First-principles data

B on Ga's site next to Mn on Ga's site in wurtzite GaN in P63mc (charge +1, spin 3/2, about C1 symmetry, nucleus: Mn with 4 N at 1.87 to 1.94 Å, part of the defect and with the most spin) was studied in r2SCAN on HSE06 geometries (remark: transition-metal guests' couplings missed their lab check; the orbital term is left out, and may be large), where its isotropic part of the manganese-55 hyperfine interaction equals -62.5 MHz and its axial hyperfine constant b(⁵⁵Mn) (A∥ = A$_{iso}$ + 2b) equals -22.1 MHz.